DFT results

Formula, Symmetry, System, Method, Lattice contribution to the thermal conductivity along a within one grain of size 100 nm [W/(m·K)], Lattice contribution to the thermal conductivity along b within one grain of size 100 nm [W/(m·K)], c-axis κph within one 100 nm crystallite [W/(m·K)]
double perovskite Ca2MnWO6, -, calculated at 600 K, r²SCAN+U, 2.0, 1.9, 2.0
AlPSeS3, P1, calculated at 300 K, r2SCAN, 3.7, 3.5, 3.9